Compound	System	Theory	Remark	Result
reaction cyclo[C(CH2CH3)CH2CH2CHCH]* → EtCpH* + H* on Al-terminated NiAl(100)	EtCpH: 1-ethylcyclopentadiene	harmonic transition-state theory on RPBE//rev-vdW-DF2	the barrier may be too low, as DFT didn't follow the whole path	log10(k1/s⁻¹), forward step, T = 200 °C 4.9; log10(k1/s⁻¹), forward step, T = 300 °C 6.4; log10(k1/s⁻¹), forward step, T = 400 °C 7.5; log10 of the site-normalized backward rate constant in s⁻¹ at unit coverages, 300 °C 1.8
WO2(C2H5)Cl* + H* → WO2Cl* + C2H6* step on the (110) surface of W	-	harmonic transition-state theory on RPBE//rev-vdW-DF2	-	common logarithm of the rate constant of the forward reaction in s⁻¹ per site, at 200 °C and unit coverages -5.6; common logarithm of the rate constant of the forward reaction in s⁻¹ per site, at 300 °C and unit coverages -2.3; common logarithm of the rate constant of the forward reaction in s⁻¹ per site, at 400 °C and unit coverages 0.1; log10 of the site-normalized backward rate constant in s⁻¹ at unit coverages, 300 °C -1.7
decomposition of adsorbed N(CH3)2 to adsorbed CH3NCH2 and adsorbed H on silicon-terminated NbSi2(10-12) with 13.7 preadsorbed silicon atoms per square nanometer	A = 1.53 nm²	harmonic transition-state theory on r²SCAN+rVV10//rev-vdW-DF2	the same calculation in rev-vdW-DF2 missed its lab check on clean surfaces' barriers; the surface itself rearranges; the layer rearranges into a higher form than its reference, and a lower one may exist; the layer has a lower arrangement that the search missed	log10(k1/s⁻¹), forward step, T = 200 °C 0.4; log10(k1/s⁻¹), forward step, T = 300 °C 2.6; log10(k1/s⁻¹), forward step, T = 400 °C 4.1
H transfer from adsorbed acac to the Rh(100) surface to form adsorbed CH3C(O)CHC(CH2)O	acac: acetylacetonate	harmonic transition-state theory on optB88-vdW//rev-vdW-DF2	the same calculation in rev-vdW-DF2 missed its lab check on barriers	log10(k1/s⁻¹), forward step, T = 200 °C 9.0; log10(k1/s⁻¹), forward step, T = 300 °C 9.5; log10(k1/s⁻¹), forward step, T = 400 °C 9.8; log10 of the site-normalized backward rate constant in s⁻¹ at unit coverages, 300 °C 6.3
the reaction SiH2I2* → SiH2I* + I* on Si-terminated tetragonal WSi2(112) precovered with 12.9 O per nm²	1.24 nm² cell	harmonic transition-state theory on r²SCAN+rVV10//rev-vdW-DF2	the same calculation in rev-vdW-DF2 missed its lab check on clean surfaces' barriers; the surface itself rearranges; it may split as it lands; may include a further rebuilding of the surface; only an estimate, as no saddle converged	log10(k1/s⁻¹), forward step, T = 200 °C -4.7; log10(k1/s⁻¹), forward step, T = 300 °C -1.5; log10(k1/s⁻¹), forward step, T = 400 °C 0.7
reaction Hf(CH3O)(MeCp)2(CH3)(NH3)* → Hf(CH3O)(MeCp)2(CH3)* + NH3* on Hf/N-terminated HfN(100)	-	harmonic transition-state theory on r²SCAN+rVV10//rev-vdW-DF2	the same calculation in rev-vdW-DF2 missed its lab check on barriers; the barrier may be far too high, as the path may not begin at the reactant's lowest pose; only an estimate, as no saddle converged	log10(k1/s⁻¹), forward step, T = 200 °C -1.4; log10(k1/s⁻¹), forward step, T = 300 °C 1.3; log10(k1/s⁻¹), forward step, T = 400 °C 3.2; log10 of the site-normalized backward rate constant in s⁻¹ at unit coverages, 300 °C 0.9
the reaction Cu(hfac)(cod)* → Cu(cod)* + hfac* on Al-terminated θ-CuAl2(001) precovered with 15.9 Al per nm²	1.83 nm² cell, cod: 1,5-cyclooctadiene, hfac: hexafluoroacetylacetonate	harmonic transition-state theory on r²SCAN+rVV10//rev-vdW-DF2	the same calculation in rev-vdW-DF2 missed its lab check on clean surfaces' barriers; the surface itself rearranges; the saddle has no imaginary mode on a rigid slab; may be too fast, as any rise to the separated fragments isn't counted	log10(k1/s⁻¹), forward step, T = 200 °C 10.7; log10(k1/s⁻¹), forward step, T = 300 °C 11.0; log10(k1/s⁻¹), forward step, T = 400 °C 11.2
elementary step MoO2Br2* → MoO2Br* + Br* on CO-covered Mo(110) with 10.7 preadsorbed CO per nm²	A = 1.12 nm²	harmonic transition-state theory on optB88-vdW//rev-vdW-DF2	the same calculation in rev-vdW-DF2 missed its lab check on clean surfaces' barriers; it may split as it lands; the saddle has no imaginary mode on a rigid slab; may be too fast, as any rise to the separated fragments isn't counted	log10(k1/s⁻¹), forward step, T = 200 °C 6.1; log10(k1/s⁻¹), forward step, T = 300 °C 7.1; log10(k1/s⁻¹), forward step, T = 400 °C 7.8
bond cleavage in adsorbed SiCl2F yielding SiClF* + Cl* on the Mo/Si termination of tetragonal MoSi2(110)	-	harmonic transition-state theory on optB88-vdW//rev-vdW-DF2	the same calculation in rev-vdW-DF2 missed its lab check on barriers	log10(k1/s⁻¹), forward step, T = 200 °C 12.9; log10(k1/s⁻¹), forward step, T = 300 °C 13.0; log10(k1/s⁻¹), forward step, T = 400 °C 13.0; log10 of the site-normalized backward rate constant in s⁻¹ at unit coverages, 300 °C 11.8
surface decomposition of CH3NH2* to CH2NH2* + H* on the Si termination of Mo5Si3(110)	-	harmonic transition-state theory on RPBE//rev-vdW-DF2	-	log10(k1/s⁻¹), forward step, T = 200 °C 1.7; log10(k1/s⁻¹), forward step, T = 300 °C 3.5; log10(k1/s⁻¹), forward step, T = 400 °C 4.8; log10 of the site-normalized backward rate constant in s⁻¹ at unit coverages, 300 °C 3.1; log10 of the reactive sticking probability at 300 °C -10.3
reaction NiCp(NO)* → Ni(cyclo[CCHCHCHCH])(NO)* + H* on Ni-terminated δ-Ni2Si(100) (axes b < a < c) precovered with 7.6 H per nm²	A = 1.05 nm²	harmonic transition-state theory on r²SCAN+rVV10//rev-vdW-DF2	the same calculation in rev-vdW-DF2 missed its lab check on clean surfaces' barriers; the layer rearranges into a higher form than its reference, and a lower one may exist; the barrier may be too high, as the path starts above the reactants' lowest state; may be too fast, as any rise to the separated fragments isn't counted	log10(k1/s⁻¹), forward step, T = 200 °C -3.6; log10(k1/s⁻¹), forward step, T = 300 °C -0.5; log10(k1/s⁻¹), forward step, T = 400 °C 1.6
the reaction RuOF4* → RuOF3* + F* on Ru(0001) precovered with 7.9 CO per nm²	1.02 nm² cell	harmonic transition-state theory on rev-vdW-DF2	this method missed its lab check on clean surfaces' barriers; may be too fast, as any rise to the separated fragments isn't counted	log10(k1/s⁻¹), forward step, T = 200 °C 10.4; log10(k1/s⁻¹), forward step, T = 300 °C 10.9; log10(k1/s⁻¹), forward step, T = 400 °C 11.3; log10 of the reactive sticking probability at 300 °C, assuming no blocking by the layer 0.0